Computed values

* WSi2 on CdTe(110): r²SCAN with HSE06 band edges (remark: this method failed a lab check: a barrier's change between two contacts on one III–V crystal; this method failed a lab check: a barrier's change between two nitrides or other such compounds on Si or Ge) electron barrier 0.314 eV, hole barrier 0.929 eV
* cubic InAs(110) on a tetragonal InGaSb2(100) [zincblende (110)] substrate: r²SCAN+rVV10 with HSE06 band edges valence offset (film less substrate) -0.642 eV, conduction offset (film less substrate) -0.464 eV
* junction between β-Al0.25In0.25Ga1.5O3 and β-AlxIn1−xGaO3 (x = 0.5), (010) orientation, at the in-plane lattice constant of β-Al0.5In0.5GaO3: a dielectric-dependent hybrid+SOC (remark: this method failed a lab check: barrier for holes) hole barrier from the first layer into the second -0.153 eV
* CsCl-type TiRe(110) grown on t-ZrO2(100): r²SCAN+rVV10 shortest distance across 2.06 Å, interface dipole 2.06 eV
* B1 LiF(100) on a cubic HfPdSn(100) substrate: r²SCAN+rVV10 with HSE06 band edges valence offset (film less substrate) -6.70 eV, conduction offset (film less substrate) 4.57 eV
* 1L-PtSTe/1L-MoSTe: r²SCAN+rVV10 with HSE06 band edges (remark: this method failed a lab check: barrier for holes) hole barrier from the lower sheet into the upper 0.118 eV
* β-Al0.25In0.25Ga1.5O3/β-Al0.25Ga1.75O3 on β-Al0.5Ga1.5O3(−201): a dielectric-dependent hybrid+SOC electron barrier from the first layer into the second 0.129 eV, theoretical first layer's gap 5.12 eV, theoretical second layer's gap 5.36 eV
* Ir2TiMg2 (space group I4/mmm): DFT-r2SCAN energy given off on taking up solid Mg 0.01 eV per Mg atom, mass that the first step takes up as Mg 37.5 %
* orthorhombic Mo2C(010) grown on tetragonal GeO2(110): r²SCAN+rVV10 shortest distance across 2.02 Å
* α-CaF2(110) on an orthorhombic Ca3SiO(100) substrate: r²SCAN+rVV10 with HSE06 band edges valence offset (film less substrate) -7.70 eV, conduction offset (film less substrate) 1.24 eV
* body-centered cubic Ta(111) grown on cubic Ge(111), fit 2: r²SCAN+rVV10 (remark: this method failed a lab check: work of separation) work of separation 3.92 J/m²
* Ta5Ga3N (space group P63/mcm): DFT-r2SCAN density 13.92 g/cm³, energy above competing phases 7 meV/atom, cohesive energy 6.47 eV/atom, states at Fermi level 0.37 per eV per atom
* Be2RuNi2Tm (space group Cmmm), (201) face, no spin: DFT-r2SCAN surface energy 2.2 J/m2
* film of Tb on InAs(110): r²SCAN with HSE06 band edges (remark: this method failed a lab check: a barrier's change between two contacts on one III–V crystal; this method failed a lab check: a barrier's change between two nitrides or other such compounds on Si or Ge; 4f levels left out) electron barrier -0.578 eV, hole barrier 0.827 eV
* hexagonal GaN(11-20) on an orthorhombic AlGaN2(100) [wurtzite (11-20)] substrate, fit 3: r²SCAN+rVV10 with HSE06 band edges valence offset (film less substrate) 0.445 eV, conduction offset (film less substrate) -0.744 eV
* M-LiTa3O8(110) grown on orthorhombic Y3TaO7(100): r²SCAN+rVV10 work of separation 1.73 J/m², shortest distance across 1.86 Å, interface dipole 2.47 eV